DFT results

free-standing (010) slab of monoclinic (P21/c) Hf0.5Zr0.5O2 with 7 cation layers, Hf planes alternating with Zr planes, no capping or adsorbates
functional: r2SCAN+rVV10
remark: not checked against measurements
mean cation–anion bond length in cation layer 1 (numbered from the surface, average of the two faces): 2.084 Å
mean cation–anion bond length in cation layer 2 (numbered from the surface, average of the two faces): 2.136 Å
mean cation–anion bond length in cation layer 3 (numbered from the surface, average of the two faces): 2.130 Å
mean cation–anion bond length in cation layer 4 (numbered from the surface, average of the two faces): 2.134 Å

slab model of the tetragonal ZrO2 (112) surface (P42/nmc, free-standing, 8 cation layers), top and bottom surfaces each with 1 NH3 added per 37 Å², Miller indices of the 3.6 × 3.6 × 5.2 Å cell
functional: r2SCAN+rVV10
remark: not checked against measurements; it may have no barrier to the lower form; sensitive to the arrangement of H; only metastable
layer-averaged bond length for cation layer 1 (layer 1 at the face with the higher vacuum level): 2.104 Å
layer-averaged bond length for cation layer 2 (layer 1 at the face with the higher vacuum level): 2.119 Å
layer-averaged bond length for cation layer 3 (layer 1 at the face with the higher vacuum level): 2.180 Å
layer-averaged bond length for cation layer 4 (layer 1 at the face with the higher vacuum level): 2.145 Å
layer-averaged bond length for cation layer 5 (layer 1 at the face with the higher vacuum level): 2.150 Å
layer-averaged bond length for cation layer 6 (layer 1 at the face with the higher vacuum level): 2.169 Å

a free-standing (101) film of 8 cation layers cut from polar orthorhombic (Pca21) HfO2, polar axis c, with 1 × (3 O replaced by 2 N) on each face per 36 Å² cell, faces named by its polarization as cut
functional: r2SCAN+rVV10
remark: not checked against measurements; the film left that phase as it relaxed, and what it became depends on the search
mean nearest-neighbor cation–anion distance in cation layer 1 from the polarization's positive face: 2.049 Å
mean nearest-neighbor cation–anion distance in cation layer 2 from the polarization's positive face: 2.139 Å
mean nearest-neighbor cation–anion distance in cation layer 3 from the polarization's positive face: 2.129 Å
mean nearest-neighbor cation–anion distance in cation layer 4 from the polarization's positive face: 2.096 Å
mean nearest-neighbor cation–anion distance in cation layer 5 from the polarization's positive face: 2.096 Å
mean nearest-neighbor cation–anion distance in cation layer 6 from the polarization's positive face: 2.129 Å

a free-standing (110) film of 4 cation layers cut from rutile (P42/mnm) TiO2, at +2% biaxial strain, bare
functional: r2SCAN+rVV10
remark: not checked against measurements
mean cation–anion bond length in cation layer 1 (numbered from the surface, average of the two faces): 1.932 Å
mean cation–anion bond length in cation layer 2 (numbered from the surface, average of the two faces): 1.943 Å